At the r2SCAN+U level, CrSbO4 (space group #65) shows a distance to the next valence band of its spin of 0.74 eV.
At the r2SCAN+rVV10 level, Cs3NpO2Cl4 (space group #15) shows a distance to the next valence band of its spin of 0.00 eV and a distance to the valence top of the other spin of 1.62 eV.
According to DFT-r2SCAN, PdGaCrO6 (space group #102) has a distance to the next valence band of its spin of 0.12 eV.
According to r2SCAN+rVV10, K2VTe3 (space group #2) has a distance to the next valence band of its spin of 0.01 eV.
According to DFT-r2SCAN, PbCu2(TeO3)2Cl2 (space group #4) has a distance to the next valence band of its spin of 0.00 eV.
At the r2SCAN+U level, RbCeBe2Cl8 (space group #148) shows a distance to the next valence band of its spin of 0.75 eV and a distance to the valence top of the other spin of 0.76 eV.
According to r2SCAN+U, NiMnO(BO3) (space group #7) has a distance to the next valence band of its spin of 0.00 eV.
According to DFT-r2SCAN, Gd6MnSi2S14 (space group P3) has a distance to the next valence band of its spin of 0.00 eV.
According to r2SCAN+U, NaCe2Br6 (space group #162) has a distance to the next valence band of its spin of 1.08 eV.
At the DFT-r2SCAN level, BaAgMgF6 (space group #12) shows a distance to the next valence band of its spin of 0.12 eV.
At the DFT-r2SCAN level, LaPtCrO6 (space group #163) shows a distance to the next valence band of its spin of 0.08 eV.
At the DFT-r2SCAN level, AgCuScF6 (space group #15) shows a distance to the next valence band of its spin of 0.00 eV.